ωB97M-V/SMD//B3LYP-D4 with no outer waters gives aqueous [Si(C6H5O3)(OH)4]⁻ (trigonal bipyramidal, singlet, ligand bound by 1 phenolic O; ligand, in any protonation state: maltolate) an IAO charge on Si of 1.85 e, an intrinsic atomic orbital charge on the maltolate ligand of -0.59 e, a mean IAO partial charge on the OH ligands of -0.57 e and a net atomic charge of the most positive H from IAO population analysis of 0.398 e.